With r²SCAN, we obtain for OsTa2Tc2Zr (#164) a formation energy from the elements of -0.56 eV atom⁻¹. Calculations on Al4Pd3Ru (#229) with a learned potential, quasi-harmonic to first order, on a structure that the potential relaxed and DFT didn't yield an α_L (directional avg., 300 K, ML potential) of 11.3 ×10⁻⁶ K⁻¹, a mean α_L (ML potential, 300–1000 K) of 12.0 ×10⁻⁶ K⁻¹, an average Grüneisen parameter at 300 K from a machine-learning potential of 2.24, a constant-volume temperature derivative of pressure at 300 K from a machine-learned force field of 6.14 MPa/K, a MLIP-predicted coefficient of thermal expansion α_a at 300 K of 11.3 ×10⁻⁶ K⁻¹ and a coefficient of thermal expansion in the b direction at 300 K calculated with a machine learning interatomic potential of 11.3 ×10⁻⁶ K⁻¹. With r²SCAN, we obtain for As2MnNi (#164) a cell volume per atom of 15.4 A^3/atom. With r²SCAN, we obtain for As4Ho3In (#221) (remark: 4f moments left out) a net magnetic moment μ of 0.00 μB/atom.